compound  space group  case  method  remark  specific surface energy [J m⁻²]  observed
stishovite (SiO₂)  -  (110) face, film thickness 5.9 Å  WC  doubtful: it includes the strain energy of another functional's geometry  1.01  SiO2 (amorphous): mean surface energy 0.27 J/m² (surface enthalpy)
(112̄0)-oriented Ga₂PAs surface  P3m1  film thickness 3.9 Å  DFT (PBE)  doubtful: it includes the strain energy of another functional's geometry  0.47  -
(112̄0)-oriented wurtzite ZnTe surface  P6₃mc  film thickness 8.5 Å  r2SCAN+D3(BJ)  doubtful: it includes the strain energy of another functional's geometry  0.40  ZnTe (F-43m): surface energy 0.56 J/m² ((110) face, fracture energy, fracture experiments)
(100)-oriented antiferrodistortive TiSrO₃ surface  -  film thickness 11.1 Å  DFT (r2SCAN)  -  1.18  -
(001)-oriented TiHf₂N₃ surface  Immm  film thickness 9.4 Å  DFT (PBE)  -  2.73  -
(001)-oriented Al₄Ni₃ surface  C2/m  film thickness 13.6 Å  AM05  doubtful: it includes the strain energy of another functional's geometry  1.75  -
(110)-oriented TiN surface  -  film thickness 10.5 Å  MEAM (force field)  -  2.47  -
(101)-oriented ThCr2Si2-type Ru₂BaAs₂ surface  -  film thickness 7.9 Å  DFT (PBE)  -  1.20  -
(110)-oriented SnNiCuAg surface  F4̄3m  film thickness 8.7 Å  DFT (PBEsol)  -  1.00  -
(001)-oriented B1 KF surface  -  film thickness 10.6 Å  SevenNet-l3i5 (machine-learned potential)  -  0.19  -
BeO  P42/mnm  (001) surface, 6.7 Å film  DFT (PBEsol)  -  1.92  -
(112̄0)-oriented ZnCd₂MgS₄ surface  P3m1  film thickness 8.0 Å  MACE-MPA-0 (machine-learned potential)  -  0.32  -
(001)-oriented C54 TiSi₂ surface  -  film thickness 8.4 Å  DFT-LDA  -  2.23  -
(110)-oriented AlHf₃N surface  Cmcm  film thickness 9.5 Å  MACE-MPA-0 (machine-learned potential)  -  2.03  -
(010)-oriented AlInN₂ surface  Cm  film thickness 6.6 Å  DFT (PBEsol)  -  1.71  -
(110)-oriented NiCoGeSi surface  Pmm2  film thickness 4.4 Å  SevenNet-0 (machine-learned potential)  doubtful: the cells may differ in a second way, such as a distortion that only some of them made, so their differences needn't come from the stated change  0.88  -